When Al4PdYGe2 (space group R-3m) is calculated with r2SCAN, the Drude plasma energy is 3.7 eV, the vF,rms is 0.72 ×10⁶ m/s, the DOS at EF summed over both spin channels is 0.20 per eV per atom, the electron-phonon coupling parameter λep is 0.23, the λtr is 0.24 and the phonon energy at which the cumulative transport electron-phonon coupling reaches half its total is 21 meV.